Crystal & Space group & System & Theory & Remark & Result \\
\hline
an isolated pair of neutral Ne and Y atoms & - & lowest electronic state found, relative to the separate atoms & scalar-relativistic MP2 & not checked against measurements & V(r = 2.6 Å) 0.341 eV; V(r = 2.8 Å) 0.239 eV; V(r = 3 Å) 0.169 eV; V(r = 3.25 Å) 0.110 eV \\
aluminium & Fm3̄m, #225 & interstitial nitrogen paired with off-centre substitutional sulfur on the aluminum site, cell with 108 lattice sites, solute–solute distance 3.49 Å, 1 bridging host atom, N 4-fold and S 3-fold coordinated to Al & RPBE on rescaled r2SCAN geometries & not checked against measurements; takes r2SCAN's k-mesh correction, which is too large for this functional; may include binding to the vacancy beside S & E_bind (> 0 attractive, < 0 repulsive) 0.162 eV \\
CH₃C(CH)NC(CH₃)O(ads) on Cu(111) & - & - & rev-vdW-DF2 & - & shortest C–Cu bond length between adsorbate and surface 1.98 Å; shortest N–Cu bond length between adsorbate and surface 2.00 Å; shortest O–Cu bond length between adsorbate and surface 2.01 Å; longest intra-adsorbate C-C bond length 1.51 Å; maximum C–N bond distance in the adsorbate 1.39 Å; d_C–O of the adsorbed species 1.27 Å \\
an extra Cu atom in organosilicate glass (SiCOH) with two methyl groups to three Si & - & charge 0, mean over cells & PBEsol on r2SCAN geometries & not checked against measurements; the glass is a bond-switching model; charge or spin leaves the guest in some cells; a lower path may be missing & barrier to diffuse 10 Å from its lowest-energy site 1.27 eV \\
Cl⁻ substitution at [Sn(OH)₆]²⁻ in water (consuming H⁺ and giving [SnCl(OH)₅]²⁻ + H₂O) & - & - & r2SCAN-D4/SMD//B3LYP-D4 with no outer waters and a literature proton hydration energy & not checked against measurements, and ωB97M-V/SMD's mean absolute error on binding constants is 8.1 log units & log_10 K (25 °C) 14.9 \\
TaPt₃ & Pmmn, #59 & structure optimized with r2SCAN, axes chosen so that b > c > a & r2SCAN + Boltzmann transport with a constant relaxation time & this method missed its lab check on Hall coefficients for a constant mean free path; so anisotropic that a polycrystal's value can lie far from the mean & ordinary low-field Hall coefficient RH for B ∥ a at 295 K (negative for electrons) 8.10 ×10⁻¹⁰ m³/C; ordinary RH (B ∥ b, B → 0, 295 K) 3.54 ×10⁻¹⁰ m³/C; initial slope dρ_H/dB of the ordinary Hall resistivity at 295 K for B ∥ c (negative if electron-like) 2.50 ×10⁻¹⁰ m³/C; 295 K ordinary Hall coeff. (low field, avg. over directions, − for electrons, + for holes) 4.71 ×10⁻¹⁰ m³/C \\
pristine Mo(110) & - & inhibitor layer of 2,2,6,6-tetramethyl-3,5-heptanedione (enol) (bound by Hthd → C11H19O2* + ½ H2), 1.54 nm² surface unit cell & rev-vdW-DF2//r2SCAN+rVV10 & r2SCAN+rVV10 missed its lab check on layers' densities and losses & reaction energy per additional molecule on increasing the coverage from 0 to 0.7 nm⁻² -3.44 eV; reaction energy per additional molecule on increasing the coverage from 0.7 to 1.3 nm⁻² -3.42 eV; reaction energy per additional molecule on increasing the coverage from 1.3 to 2 nm⁻² -1.33 eV \\
gaseous WHF4 & - & name: tetrafluorohydridotungsten & binary-encounter-Bethe (BEB) theory on Hartree-Fock orbitals with an ωB97M-V threshold & not checked against measurements; Hartree-Fock's electronic state may differ from DFT's & total cross section for ionization by electron impact at 10 eV 0.0125 Å²; total cross section for ionization by electron impact at 12 eV 0.0988 Å²; total cross section for ionization by electron impact at 15 eV 0.221 Å²; total cross section for ionization by electron impact at 20 eV 0.873 Å²; total cross section for ionization by electron impact at 30 eV 3.27 Å²; total cross section for ionization by electron impact at 50 eV 5.88 Å² \\
unsupported 6-cation-layer (001) slab cleaved from ferroelectric o-Hf₀.₅Zr₀.₅O₂ (Pca21) & - & P ∥ c, alternating Hf/Zr planes, 1 × (OH⁻ on the P+ face, H⁺ on the P− face) adsorbed per 26 Å² & r2SCAN+rVV10 & not checked against measurements & mean nearest-neighbor cation–anion distance in cation layer 1 from the polarization's positive face 2.086 Å; mean nearest-neighbor cation–anion distance in cation layer 2 from the polarization's positive face 2.143 Å; mean nearest-neighbor cation–anion distance in cation layer 3 from the polarization's positive face 2.141 Å; mean nearest-neighbor cation–anion distance in cation layer 4 from the polarization's positive face 2.140 Å; mean nearest-neighbor cation–anion distance in cation layer 5 from the polarization's positive face 2.140 Å; mean nearest-neighbor cation–anion distance in cation layer 6 from the polarization's positive face 2.100 Å \\
gaseous InCl2(OH2) & - & name: aquadichloroindium & ωB97M-V//ωB97X-D3(BJ) & - & In 5s character of the orbital vacated on vertical ionization 43 %; Cl 3p character of the orbital vacated on vertical ionization 31 %; In 5p character of the orbital vacated on vertical ionization 18 %; fraction of the vertically ionized orbital outside the occupied free-atom shells 7 %; rms radius of the hole orbital for vertical ionization 2.0 Å \\
unsupported (100) thin film of I41/amd anatase TiO₂ with a thickness of 8 metal-atom layers & - & (2×1) surface cell of 72 Å², 4 H₂O adsorbed per side & one-shot HSE06 on r2SCAN+rVV10 orbitals and geometries & this method missed its lab check; sensitive to the arrangement of H; the k-mesh can miss a band edge & mean bulk-based ionization potential (IP) of the top and bottom surfaces 7.38 eV \\
rock salt-type AlN:Dy (16.7% of cations) & - & zero external stress, random alloy modelled by one Al₄₀Dy₈N₄₈ SQS & DFT (PBEsol) & the same calculation in r2SCAN+rVV10 missed its lab check & energy relative to the wurtzite phase 289.9 meV per formula unit \\
the reaction CH3NH* → CH3* + NH* on Si/Ti-terminated C54-TiSi2(131) (axes a < b < c) & - & - & harmonic transition-state theory on RPBE//rev-vdW-DF2 & - & log₁₀ of the forward rate constant kf (s⁻¹) at 200 °C -1.3; log₁₀ of the forward rate constant kf (s⁻¹) at 300 °C 1.3; log₁₀ of the forward rate constant kf (s⁻¹) at 400 °C 3.0; lg(k_rev/s⁻¹) at 300 °C, site-normalised, unit coverages -6.1 \\
a-InGaZnO (In:Ga:Zn = 1:3:6) & - & O atom (bonded to 2 Ga and 1 Zn; 2.73 Å from the defect) at an O vacancy (charge 0; the missing O was bonded to 2 Ga and 1 Zn; nearest metals Ga at 1.3 Å, Ga at 1.3 Å, Zn at 3.0 Å, Zn at 3.0 Å and Zn at 3.5 Å) & DFT (r2SCAN) & not checked against measurements; a learned potential made the glass; includes a lasting rearrangement of the glass; with the core hole its sign may differ & initial-state O 1s core-level binding energy shift relative to the O average in the defect-free film 0.20 eV; O 1s binding energy shift without final-state effects, relative to the same atom in the absence of the defect -0.25 eV \\
the gas-phase dissociation SiEtF2⁺ → SiEtF⁺ + F & - & - & ωB97M-V//ωB97X-D3(BJ) & not checked against measurements & energy of dissociation at 0 K 6.19 eV \\
Ru(0001), with a full layer of H in fcc hollows & - & N atom (in C8H25MoN4; bonded to 2 C and Mo; N-C 1.45 Å, N-Mo 2.02 Å) of reacted Mo(NMe2)4 (turned into C8H25MoN4 (with H from the slab, on Ru)), coverage 0.99 per nm² & RPBE ΔSCF on r2SCAN+rVV10 geometries & not checked against measurements; other products may be lower & core-level N 1s binding-energy shift (relative to N bonded to 2 C and Mo in gaseous Mo(NMe2)4, after adding the adsorbate-free surface's work function) -0.55 eV \\
zinc-blende Si₀.₅Ge₀.₅ & - & vacancy–vacancy complex (V_Ge–V_Si), an ordered alloy, charge +1, spin 1/2, about Cs symmetry, nucleus: Si with 4 Ge at 2.39 to 2.43 Å, 3.92 Å from the atom with the most spin, mean of 2 alike & hybrid DFT (HSE06) & the isotropic part lacks core polarization & ²⁹Si isotropic hyperfine coupling constant -10.9 MHz; anisotropic HF interaction constant b for ²⁹Si (defined by A∥ = a + 2b) -0.81 MHz \\
H diffusion from a deeper to a shallower site at Al/Rh-terminated RhAl(110) & - & 1.3 at./nm² of H, subsurface-to-surface migration between the most stable sites, starting depth up to 2.15 Å, not corrected for tunneling & RPBE + harmonic transition-state theory on rescaled rev-vdW-DF2 geometries and vibrations & not checked against measurements & log10 k (k in s⁻¹) at 200 °C 13.0; log10 k (k in s⁻¹) at 300 °C 13.1; log10 k (k in s⁻¹) at 400 °C 13.1 \\
splitting of surface-bound CH₃CH₂CH₂CH into surface-bound CH₃CH₂CH₂C and one hydrogen adatom on the nickel/silicon-terminated (010) face of NiSi (b the shortest axis, c the longest) & - & - & harmonic transition-state theory on rev-vdW-DF2 & this method missed its lab check on barriers & log₁₀ of the forward rate constant kf (s⁻¹) at 200 °C 5.3; log₁₀ of the forward rate constant kf (s⁻¹) at 300 °C 6.7; log₁₀ of the forward rate constant kf (s⁻¹) at 400 °C 7.7; lg(k_rev/s⁻¹) at 300 °C, site-normalised, unit coverages 7.7 \\
single Fe atom on freestanding 1H-MoS₂ monolayer with an S divacancy formed by removing the top and bottom S atoms of one column & - & - & RPBE on r2SCAN+rVV10 geometries & the same calculation in r2SCAN+rVV10 missed its lab check & E_bind at the most favourable binding site, free-atom reference, positive when bound 2.89 eV; transition-state energy for penetration relative to the free atom -0.34 eV; energy of the lowest-energy site referenced to the adatom on the pristine sheet -1.32 eV; energy difference between the penetration transition state and an adatom on the pristine sheet, positive if the transition state is higher 1.23 eV \\
cobalt monosilicide & P2₁3, #198 & ideal stoichiometry & r2SCAN + transition-state theory with r2SCAN vibrations & this method missed its lab check on diffusion in compounds; a lower path may exist & activation energy for net-transport (not tracer) diffusion of Co at 300 °C 3.38 eV; log10 of the mass-transport (non-tracer) diffusion coefficient of Co in cm²/s at 100 °C -46.6; log10 of the mass-transport (non-tracer) diffusion coefficient of Co in cm²/s at 300 °C -30.7; log10 of the mass-transport (non-tracer) diffusion coefficient of Co in cm²/s at 400 °C -26.3; pre-exponential term D0 of Co diffusion (net transport, not tracer) 0.09 cm²/s; activation volume ΔV* of the net-transport diffusion coefficient of Co (not the tracer coefficient) 2.02 atomic volumes \\
intermediate of the gas-phase ligand exchange Ru(Me-amd)2(CO)2 + Al(CH3)3 → Ru(Me-amd)(CH3)(CO)2 + Al(Me-amd)(CH3)2 & - & singlet, with both the old and the new bonds; Me-amd: N,N'-dimethylacetamidinate & ωB97X-D3(BJ) & - & ΔS(298 K, 1 bar) relative to separated reactants -227.5 J/(mol K); sum of Hirshfeld atomic charges Σq over the fragment from reactant 1 0.07 e \\
amorphous HfO2 with 6.7 OH per nm² & - & bis(cyclopentadienyl)dimethylhafnium adsorbed on a full inhibitor layer of acetylacetone (enol) (bound by Hacac + OH* → C5H7O2* + H2O; 3.3 per nm²), 1.19 nm² cell, gas at 10 Pa & transition-state theory on ωB97M-V//r2SCAN+rVV10 & not checked against measurements; one patch of a glass that a learned potential made; with estimated vibrations & log10 θ_mol,eq (fractional, non-reactive) at 250 °C -7.5 \\
a (111) superlattice of perovskite SrTiO3 and CaZrO3 & - & 3 and 1 cation planes in turn, stress-free, space group R3, pseudocubic axes a ≤ b ≤ c, single domain at 0 K and fixed strain & DFT (PBEsol) & the same calculation in r2SCAN+rVV10 missed its lab check; the cell is polar, so this may be a frozen ferroelectric's response; omits the quantum motion that keeps real SrTiO3 non-polar & mean static dielectric constant ε0 68.6; out-of-plane εs 61.6; static dielectric constant ε0 in the a direction 68.1; static permittivity in the b direction 68.6; zero-frequency relative permittivity for E ∥ c 69.0 \\
bare Rh(111) surface & - & C atom (in C5O5W; bonded to O and W; one of 2 alike) of the adsorbed product of the step W(CO)5* → W(CO)4* + CO* (earlier: W(CO)6 dissociates at its bond to CO), adsorbate coverage of 1.01 per nm² & PBEsol ΔSCF on r2SCAN+rVV10 geometries & its lab check passed, but had no case like this; the product may have lower forms & Fermi-referenced C 1s XPS binding energy calibrated to a single measured peak 285.57 eV \\
tetragonal (P42/nmc) Hf0.5Zr0.5O2 with Zn on 3.12% of the cation sites and compensating vacancies on 1.56% of the O sites & - & clamped to the polar phase's (001) plane at +2% biaxial strain, in its own lowest orientation, one quasi-random Zr16Hf15ZnO63 cell & r2SCAN+rVV10 & the tetragonal cell is distorted, and is tetragonal only on average & CN_eff(O) 3.0; mean bond length at O sites 2.127 Å \\
amorphous In-Ga-Zn oxide (In:Ga:Zn = 4:1:1) & - & O atom (neighbours Ga at 2.05 Å (which has 5 O), In at 2.11 Å (5 O), In at 2.24 Å (6 O), In at 2.29 Å (6 O)), defect-free, quenched sample 1 & LAK ΔSCF on r2SCAN geometries & not checked against measurements; a learned potential made the glass & XPS chemical shift ΔEb of the O 1s level relative to its mean in the defect-free film 0.10 eV \\
α-aluminum(III) oxide & - & nitrogen–vacancy complex (N_O–V_O), charge +1, C1 symmetry, local vibrational mode: the only one & PBEsol at r2SCAN's lattice & its lab check passed, but had no case like this & harmonic frequency 917 cm^-1 \\
cubic boron monoarsenide & - & tin substitutional on arsenic (Sn_As), net charge -1 e & DFT (r2SCAN) & - & Sn off-centering distance d_off 0.00 Å \\
vacancy-compensated Fe-doped HfO₂ (monoclinic, P21/c) with 12.5% Fe on cation sites and 3.12% vacancies on O sites & - & zero external stress, random alloy modelled by one Hf₂₈Fe₄O₆₂ SQS & DFT (r2SCAN) & not checked against measurements & shortest cell edge in the pseudocubic setting 5.106 Å; intermediate axis length of the pseudocubic unit cell 5.147 Å; long-axis lattice parameter of the pseudocubic cell 5.295 Å \\
gas-phase reaction Al(CH3CH(CH2)CH3)2Br → Al(CH3CH(CH2)CH3)(CH3)Br + CH3CHCH2 & - & - & r2SCAN-D4//PBE0-D3(BJ) & the same calculation in ωB97M-V missed its lab check on main-group barriers & enthalpy of activation at 298 K for a single step 126.3 kJ mol⁻¹ \\
Ge-Ge bond breaking by HF in aqueous germanium etching (cluster model GeH₂F-GeH₃) & - & 1 M etchant, 3 more waters treated explicitly, associative channel & ωB97M-V/C-PCM//B3LYP-D4 & this method missed its lab check; the change with temperature is unreliable; ωB97M-V's barriers for Ge and SiGe are far above those from measured etch rates & per-bond log10 TST rate (rate in s⁻¹) for 1 M etchant at T = 80 °C -9.8 \\